{"compound": "Po3TeCl4", "space_group": "Cm, No. 8", "method": "rev-vdW-DF2", "remark": "doubtful: it includes the strain energy of another functional's geometry", "mixing enthalpy with respect to C2/m PoCl and C2/m TeCl [meV/atom]": -2.009}
{"compound": "PoTe3Cl4", "space_group": "Cm", "method": "rev-vdW-DF2", "remark": "doubtful: it includes the strain energy of another functional's geometry", "mixing enthalpy with respect to C2/m PoCl and C2/m TeCl [meV/atom]": 0.897}